crystal	case	functional	remark	lg(r_net / s⁻¹) per site, competing pathways excluded, T = 150 °C	lg(r_net / s⁻¹) per site, competing pathways excluded, T = 250 °C	lg(r_net / s⁻¹) per site, competing pathways excluded, T = 350 °C
a-SiO2 (4.1 OH/nm²)	reaction O-H* + HfCp(NMe2)3 → O-Hf(C5H5)(NMe2)2* + HNMe2 (HfCp(NMe2)3 = (cyclopentadienyl)tris(dimethylamido)hafnium) at a full inhibitor layer of butyl(dimethylamino)dimethylsilane (bound by SiMe2(nBu)(NMe2) + H* → SiC6H15* + C2H7N; 2.1 per nm²), 1.45 nm² supercell, gas pressure 10 Pa	transition-state theory on optB88-vdW//r²SCAN+rVV10	not checked against measurements; a spectator ligand has slipped on or left its metal; an unconfirmed saddle; one patch of a glass that a learned potential made; the separated products may be too high; the slab has a lower form; with estimated vibrations	-3.9	-4.0	-4.1